Simulation summary

compound & space group & case & functional & remark & result \\
\hline
ScGe₂SbTe₅ & P3m1 & +2.4% biaxial (0001) strain at constant perpendicular cell length & rev-vdW-DF2 & - & average nearest-neighbor distance ⟨dNN⟩ 2.967 Å; shortest Ge–X distance (X in the first shell) 2.952 Å; largest Ge–ligand distance in the first coordination shell 3.138 Å \\
InS (indium monosulfide) & - & two-dimensional structure, uniaxial ε = +2.4% along the shortest lattice translation & DFT-PBEsol & - & average nearest-neighbor distance ⟨dNN⟩ 2.516 Å; vertical distance between the top and bottom atoms 5.124 Å; shortest S–X distance (X in the first shell) 2.516 Å; largest S–ligand distance in the first coordination shell 2.530 Å; in-plane transverse strain -0.778 % \\
Ni4GeSi3 & Pm & +2.4% shear strain between [001] and [100] & DFT-PBEsol & - & average nearest-neighbor distance ⟨dNN⟩ 2.279 Å; shortest Ni–X distance (X in the first shell) 2.248 Å; largest Ni–ligand distance in the first coordination shell 2.742 Å \\
CaBaTi₂O₆ & P4mm & fixed CaPbTi₂O₆ cell & DFT-PBEsol & - & average nearest-neighbor distance ⟨dNN⟩ 2.029 Å; mean Ba-site bond distance (CN = 8) 2.744 Å \\
HfTi₃O₈ & Cm & +2.4% biaxial (010) strain at constant perpendicular cell length & DFT-PBEsol & - & average nearest-neighbor distance ⟨dNN⟩ 1.893 Å; shortest Hf–X distance (X in the first shell) 1.995 Å; largest Hf–ligand distance in the first coordination shell 2.235 Å \\
CdI2-type iron(II) bromide & P3̄m1 & fixed CoBr₂ cell & rev-vdW-DF2 & - & average nearest-neighbor distance ⟨dNN⟩ 2.599 Å; mean Fe-site bond distance (CN = 6) 2.599 Å \\
GaAlP₂ & R3m & +3.6% biaxial (0001) strain at constant perpendicular cell length & DFT-PBEsol & - & average nearest-neighbor distance ⟨dNN⟩ 2.391 Å; shortest Ga–X distance (X in the first shell) 2.390 Å; largest Ga–ligand distance in the first coordination shell 2.430 Å \\
8H-silicon carbide & - & uniaxial [112̄0] strain of +1.5%, laterally clamped & DFT-PBE & - & average nearest-neighbor distance ⟨dNN⟩ 1.900 Å; shortest Si–X distance (X in the first shell) 1.900 Å; largest Si–ligand distance in the first coordination shell 1.912 Å \\
SnSi6C3 & Cm & +3.6% shear strain between [100] and [010] & DFT (r2SCAN) & - & average nearest-neighbor distance ⟨dNN⟩ 1.935 Å; shortest C–X distance (X in the first shell) 1.685 Å; largest C–ligand distance in the first coordination shell 1.933 Å \\
Sc6InN7 & R-3m & +3% biaxial strain in the (0001) plane, other dimensions held & DFT-PBEsol & - & average nearest-neighbor distance ⟨dNN⟩ 2.287 Å; shortest N–X distance (X in the first shell) 2.264 Å; largest N–ligand distance in the first coordination shell 2.343 Å \\
WMoSTe3 & P3m1 & +2% uniaxial strain along [1-100], other dimensions held & rVV10 & - & average nearest-neighbor distance ⟨dNN⟩ 2.667 Å; shortest Mo–X distance (X in the first shell) 2.746 Å; largest Mo–ligand distance in the first coordination shell 2.764 Å \\
Pb₂ZrTiO₆ (PZT 50/50) & Pmm2 & (001)-plane biaxial strain: +3% & DFT-PBEsol & doubtful: the cells may differ in a second way, such as a distortion that only some of them made, so their differences needn't come from the stated change & average nearest-neighbor distance ⟨dNN⟩ 2.018 Å; shortest Ti–X distance (X in the first shell) 1.812 Å; largest Ti–ligand distance in the first coordination shell 2.254 Å; (001) out-of-plane strain -4.529 % \\